First-principles data

* Pd2In (R3m): HSE06 hybrid DFT near-Fermi-level density of states (DOS, window half-width ≈ 0.2 eV) 0.360 states/eV per atom, G_VRH 25.45 GPa, Young's modulus (Voigt–Reuss–Hill average) 71.00 GPa, single-crystal elastic constant C11 116.0 GPa, single-crystal elastic constant C12 95.20 GPa, single-crystal elastic constant C13 103.8 GPa
* Ga2NSb (Pmc21), under uniaxial strain of -1.2% in the [100] direction: HSE06 hybrid DFT near-Fermi-level density of states (DOS, window half-width ≈ 0.2 eV) 0.140 states/eV per atom, strain energy per atom 0.652 meV/atom, axial stress under uniaxial loading (tensile positive) -1.073 GPa